First-principles data

Within hybrid DFT (HSE06), monoclinic Ga2Al3BSb4As2 (Cm, #8) (remark: doubtful: it includes the strain energy of another functional's geometry) is found to have an E_mix (ref. Ga2Al3BAs6 and Ga2Al3BSb6, both Cm) of 25.13 meV per atom.